HSE06 on r2SCAN geometries run on a-InZnO (In:Zn = 2:1), In atom (bonded to 5 O and 1 H; to 6 O without the defect; 1.98 Å from the defect) at interstitial H (charge -1; as H on metal; nearest metals Zn at 2.0 Å, In at 2.0 Å, Zn at 2.0 Å, Zn at 2.3 Å and Zn at 3.1 Å) (remark: such values missed their lab check, which had only other elements; a learned potential made the glass; it may ionize in a larger cell; usually not the lowest form at this charge) finished: indium-115 quadrupolar coupling C_Q = -159 MHz
DFT (r2SCAN) run on a-InGaZnO4 (cooling rate 3 K/ps), In atom (bonded to 6 O; 3.08 Å from the defect) at an O vacancy with one H 2.2 Å away (charge -1; as H on metal; the missing O was bonded to 1 In, 1 Ga and 2 Zn; the metals nearest to the vacant site are Ga at 1.7 Å, Zn at 1.8 Å, Zn at 2.3 Å, In at 2.4 Å and Zn at 2.9 Å) (remark: such values missed their lab check, which had only other elements; a learned potential made the glass; metals trap two of the electrons, and in HSE06 such forms are almost never as stable as charge +1) finished: indium-115 quadrupolar coupling C_Q = 101 MHz, EFG asymmetry parameter η = 0.74
DFT (r2SCAN) run on a-InZnO (In:Zn = 5:1), In atom (bonded to 6 O at 2.10 to 2.44 Å), no defects, quench #4 (remark: such values missed their lab check, which had only other elements; a learned potential made the glass) finished: indium-115 quadrupolar coupling C_Q = 190 MHz, EFG asymmetry parameter η = 0.59
LAK on r2SCAN geometries run on amorphous phase of In-Ga-Zn-O with 3:2:1 cation stoichiometry, In atom (bonded to 6 O; 3.71 Å from the defect) at interstitial H (charge -1; as H on metal; nearest metals In at 1.8 Å, Ga at 1.9 Å, Ga at 2.3 Å, In at 2.6 Å and Ga at 3.7 Å) (remark: such values missed their lab check, which had only other elements; a learned potential made the glass; usually not the lowest form at this charge; includes a lasting rearrangement of the glass; the sign means little, as η is near 1) finished: indium-115 quadrupolar coupling C_Q = -226 MHz
HSE06 on r2SCAN geometries run on a-In2O3, In atom (bonded to 6 O; 3.96 Å from the defect) at interstitial H (charge +1; as a hydroxyl; nearest metals In at 2.6 Å, In at 2.6 Å, In at 2.6 Å, In at 2.7 Å and In at 2.8 Å) (remark: such values missed their lab check, which had only other elements; a learned potential made the glass) finished: indium-115 quadrupolar coupling C_Q = 187 MHz
LAK on r2SCAN geometries run on a-InGaO (In:Ga = 2:1), In atom (bonded to 5 O and 1 H; to 5 O without the defect; 2.28 Å from the defect) at interstitial H (charge -1; as H on metal; nearest metals Ga at 1.6 Å, In at 2.3 Å, In at 2.9 Å, In at 3.5 Å and In at 3.6 Å) (remark: such values missed their lab check, which had only other elements; a learned potential made the glass; usually not the lowest form at this charge; includes a lasting rearrangement of the glass; the sign means little, as η is near 1) finished: indium-115 quadrupolar coupling C_Q = 279 MHz
DFT (r2SCAN) run on amorphous In-Ga oxide (In:Ga = 3:1), In atom (bonded to 7 O at 2.14 to 2.58 Å), defect-free, quenched sample 5 (remark: such values missed their lab check, which had only other elements; a learned potential made the glass) finished: indium-115 quadrupolar coupling C_Q = 63 MHz, EFG asymmetry parameter η = 0.88
HSE06 on r2SCAN geometries run on amorphous In-Ga oxide (In:Ga = 1:1), In atom (bonded to 5 O at 2.04 to 2.24 Å), defect-free, quenched sample 6 (remark: such values missed their lab check, which had only other elements; a learned potential made the glass) finished: indium-115 quadrupolar coupling C_Q = 330 MHz
LAK on r2SCAN geometries run on a-InZnO (In:Zn = 1:1), In atom (bonded to 6 O; 3.93 Å from the defect) at an O vacancy (charge +2; the missing O was bonded to 1 In and 2 Zn; nearest metals Zn at 2.0 Å, In at 2.1 Å, Zn at 2.4 Å, Zn at 3.4 Å and Zn at 3.4 Å) (remark: such values missed their lab check, which had only other elements; a learned potential made the glass; includes a lasting rearrangement of the glass; the sign means little, as η is near 1) finished: indium-115 quadrupolar coupling C_Q = 113 MHz
DFT (r2SCAN) run on amorphous phase of In-Ga-Zn-O with 4:1:1 cation stoichiometry, In atom (bonded to 6 O at 2.07 to 2.49 Å), no defects, quench #7 (remark: such values missed their lab check, which had only other elements; a learned potential made the glass) finished: indium-115 quadrupolar coupling C_Q = 217 MHz, EFG asymmetry parameter η = 0.26
LAK on r2SCAN geometries run on a-InGaO (In:Ga = 1:2), In atom (bonded to 5 O; 2.99 Å from the defect) at an O vacancy with two H 3.5 and 4.1 Å away (charge 0; as two H on metals; the missing O was bonded to 1 In and 2 Ga; the metals nearest to the vacant site are Ga at 2.0 Å, In at 2.0 Å, Ga at 2.3 Å, In at 3.0 Å and In at 3.5 Å) (remark: such values missed their lab check, which had only other elements; a learned potential made the glass) finished: indium-115 quadrupolar coupling C_Q = 274 MHz
LAK on r2SCAN geometries run on amorphous In-Ga-Zn oxide (In:Ga:Zn = 2:3:1), In atom (bonded to 6 O; 2.60 Å from the defect) at interstitial H (charge +1; as a hydroxyl; nearest metals In at 2.5 Å, In at 2.6 Å, In at 2.8 Å, In at 2.9 Å and Ga at 3.1 Å) (remark: such values missed their lab check, which had only other elements; a learned potential made the glass) finished: indium-115 quadrupolar coupling C_Q = 156 MHz
HSE06 on r2SCAN geometries run on amorphous phase of In-Ga-Zn-O with 10:1:1 cation stoichiometry, In atom (bonded to 5 O and 1 H; to 6 O without the defect; 2.16 Å from the defect) at an O vacancy holding one H (charge +1; as H on metal; the missing O was bonded to 2 In and 1 Ga; nearest metals In at 1.8 Å, In at 2.2 Å, Ga at 2.8 Å, In at 3.2 Å and In at 3.6 Å) (remark: such values missed their lab check, which had only other elements; a learned potential made the glass) finished: indium-115 quadrupolar coupling C_Q = 243 MHz
DFT (r2SCAN) run on amorphous phase of In-Ga-Zn-O with 2:1:3 cation stoichiometry, In atom (bonded to 6 O at 2.10 to 2.30 Å), no defects, quench #3 (remark: such values missed their lab check, which had only other elements; a learned potential made the glass) finished: indium-115 quadrupolar coupling C_Q = -141 MHz, EFG asymmetry parameter η = 0.53
HSE06 on r2SCAN geometries run on amorphous phase of In-Ga-Zn-O with 2:1:2 cation stoichiometry, In atom (bonded to 5 O at 2.13 to 2.16 Å), no defects, quench #6 (remark: such values missed their lab check, which had only other elements; a learned potential made the glass) finished: indium-115 quadrupolar coupling C_Q = -195 MHz
DFT (r2SCAN) run on amorphous In-Ga-Zn oxide (In:Ga:Zn = 3:1:1), In atom (bonded to 6 O at 2.16 to 2.26 Å), defect-free, quenched sample 6 (remark: such values missed their lab check, which had only other elements; a learned potential made the glass; the sign means little, as η is near 1) finished: indium-115 quadrupolar coupling C_Q = -97 MHz, EFG asymmetry parameter η = 0.90